polar o-HfO2 with 18.8% of the cations replaced by Ti, fully relaxed, one Hf26Ti6O64 special quasirandom structure (SQS), single-domain, x_1 along the long axis and x_3 along P, with P referenced to fluorite; HSE (remark: not checked against measurements); piezoelectric constant e31 -5.57 C/m²; piezoelectric constant e32 -2.86 C/m²; piezoelectric constant e15 -1.12 C/m²; piezoelectric constant e24 0.18 C/m²
a free-standing (110) film of 8 cation layers cut from polar orthorhombic (Pca21) HfO2, polar axis c, 1×2 cell, bare; r2SCAN on r2SCAN+rVV10 geometries (remark: not checked against measurements); surface energy (mean of both faces) 1.82 J/m2; energy relative to the bulk monoclinic (P21/c) phase 580.3 meV per cation; energy of the crystal that it was cut from relative to the bulk monoclinic (P21/c) phase 61.7 meV per cation; magnitude of the difference between its faces' vacuum levels 0.00 eV
fluorinated wurtzite ZnO(10-10), with 11.9 F per nm², reaction Zn* + 2 F* + CH3CN(g) → Zn vacancy + ZnF2(CH3CN)(g) at a top Zn atom (originally bonded to 4 F and 1 O), 1.34 nm² cell; r2SCAN+rVV10 (remark: not checked against measurements; the surface is metastable, as it has a lower form); overall reaction energy per atom removed 2.07 eV
Si(110) with adsorbed H covering the rest of the surface, band of the umbrella of SiH3 bonded to Si (one mode per cell) at the reacting site after the step Si2H6(g) → Si2H5* + H* (at two bonded surface atoms (bare Si and bare Si)), slab model with a cell area of 1.3 nm²; GGA-PBEsol (remark: not checked against measurements; the product may have lower forms); infrared intensity (per cell, field normal to the surface) 29 km/mol
IrF2 + H → IrF + HF reaction with all species adsorbed on Ir(111); harmonic transition-state theory on optB88-vdW//rev-vdW-DF2 (remark: the same calculation in rev-vdW-DF2 missed its lab check on barriers); log10 of the forward rate constant in s⁻¹ (200 °C, per site at unit coverages) 9.3; log10 of the forward rate constant in s⁻¹ (300 °C, per site at unit coverages) 9.8; log10 of the forward rate constant in s⁻¹ (400 °C, per site at unit coverages) 10.1; log10 of the backward rate constant in s⁻¹ (300 °C, per site at unit coverages) 6.9
Cu(111) (bare) versus SiOCH, represented by methylated amorphous SiO2 with 2.8 Si–CH3 and 1.4 OH per nm², initial uptake of RuO4 after the inhibitor benzenethiol (100 Pa; a layer with a one-molecule gap in each cell wherever it stays), at 10 Pa precursor; transition-state theory on optB88-vdW//r2SCAN+rVV10 (no better than guessing on published processes) (remark: r2SCAN+rVV10 missed its lab check on sticking probabilities; first steps on ideal surfaces, not a film's selectivity; one patch of a glass that a learned potential made; the slab may have a lower form; this approach missed its lab check on selectivity; uptake on Cu(111) is rough; uptake on SiOCH may be too low); log10 of the uptake rate on Cu(111) over that on SiOCH (150 °C) 6.4; log10 of the uptake rate on Cu(111) over that on SiOCH (250 °C) 5.3
Si dangling bond (backed by three O) with added Br near the interface of SiO2 on Si(001), 3.1 Å from interface 1 on the amorphous SiO2 side; r²SCAN (remark: one site in one model; the site was built around H, so may be tight; a lower structure may be missing; not checked against measurements); passivation reaction energy (negative if exothermic) exchanging atoms with Br2 molecules (Fermi level at mid-gap of Si) -3.24 eV; passivation reaction energy (negative if exothermic) from HBr, releasing 1/2 H2 (Fermi level at mid-gap of Si) -2.71 eV
CaGe2Pt2 (#129); LAK (remark: not checked against measurements; the lattice has imaginary phonons at 295 K in one or more functionals); product ρλ of resistivity and mean free path (constant mean free path, along a) 9.80 ×10⁻¹⁶ Ω m²; product ρλ of resistivity and mean free path (constant mean free path, along c) 93.2 ×10⁻¹⁶ Ω m²; product ρλ of resistivity and mean free path (constant mean free path, averaged over directions) 14.0 ×10⁻¹⁶ Ω m²